Computed values

| compound | space group | case | method | result |
|---|---|---|---|---|
| orthorhombic magnesium germanium nitride (1 0 0) surface | No. 33 | 8.3 Å thin film | DFT-PBEsol | surface formation energy 1.74 J/m2 |
| HfO4Sn | No. 11 | - | DFT-PBE | shortest interatomic distance 2.026 angstrom |